Calculated properties

Compound  Case  Theory  Remark  Interlayer E_bind (per interface) [meV/Å²]
5-layer stack of BN in Ab Bc Ab Bc Ab stacking  stacking notation starts at the bottom, capitals mark anions  r2SCAN+rVV10  not checked against measurements  21.54